Computed values

Calculations on In2B3P2Sb3 in R3m with PET-MAD-S 1.6 (machine-learned potential) yield an E_form of 0.24 eV atom⁻¹.

With DFT-PBEsol, we obtain for Cu1 La2 Pd3 Si4 in No. 115 an E_form of -0.88 eV atom⁻¹.